1. LaF3(0001), top La atom (originally bonded to 9 F) carrying 2 Me2amd (the surface has 2 F fewer; Me2amd = N,N'-dimethylacetamidinate), 1.33 nm² cell: r2SCAN+rVV10 (remark: a state may be metastable) Bader charge of the La atom 2.34 e, total Bader charge of the ligands -1.34 e, outward displacement of the La atom 0.17 Å, length of the La atom's shortest bond to the surface 2.40 Å, number of the La atom's remaining bonds to the surface 8